DFT results

DFT-PBEsol gives Sr2Ti2Sb2OF2 (space group I4/mmm, #139) ((001)-plane biaxial strain: +1.5%) (remark: without LO-TO splitting) a top optical phonon of 442 cm⁻¹.

PET-MAD-S 1.6 (machine-learned potential) gives Sr4Sn3Si (space group Pmm2) (remark: without LO-TO splitting) a top optical phonon of 240 cm⁻¹.

PET-OMAD-S (machine-learned potential) predicts that MgCdZnPbS4 (space group I-4, #82) (remark: without LO-TO splitting) has a top optical phonon of 325 cm⁻¹.

SevenNet-0 (machine-learned potential) predicts that BeHg3Te4 (space group P-4m2, #115) (remark: without LO-TO splitting) has a top optical phonon of 416 cm⁻¹.

MACE-MPA-0 (machine-learned potential) gives CaCoNiSi2 (space group P42/mmc) (remark: without LO-TO splitting) a top optical phonon of 310 cm⁻¹.

MACE-MPA-0 (machine-learned potential) predicts that Sr2CaRuO6 (space group I4/m, #87) (remark: without LO-TO splitting) has a top optical phonon of 720 cm⁻¹.

DFT-PBEsol gives RhCu2Al4 (space group Cmmm, #65) (remark: without LO-TO splitting) a top optical phonon of 377 cm⁻¹.

DFT-PBEsol predicts that B3P2As (space group Pmm2, #25) (at 8 GPa) (remark: without LO-TO splitting) has a top optical phonon of 836 cm⁻¹.

MACE-MPA-0 (machine-learned potential) gives Li3AuS2 (space group R32, #155) (remark: without LO-TO splitting) a top optical phonon of 520 cm⁻¹.

DFT-PBEsol gives CsHgTlCl6 (space group P312, #149) (remark: without LO-TO splitting) a top optical phonon of 241 cm⁻¹.

DFT-HSE06 predicts that TaPtNi2 (space group P4/mmm) (remark: without LO-TO splitting) has a top optical phonon of 234 cm⁻¹.

DFT-PBEsol predicts that MnNiTe2O8 (space group P-3m1, #164) (remark: without LO-TO splitting) has a top optical phonon of 820 cm⁻¹.

PET-OMat-S (machine-learned potential) predicts that NbW4Cr5 (space group P4/mmm, #123) (remark: without LO-TO splitting) has a top optical phonon of 318 cm⁻¹.

DFT-HSE06 gives Zr4PdNi (space group I422, #97) (remark: without LO-TO splitting) a top optical phonon of 221 cm⁻¹.

DFT-PBEsol gives Li2InBiBr6 (space group R-3) (remark: without LO-TO splitting) a top optical phonon of 251 cm⁻¹.

PET-MAD-S 1.6 (machine-learned potential) predicts that TiW4Si3C8 (space group P3m1) (remark: without LO-TO splitting) has a top optical phonon of 765 cm⁻¹.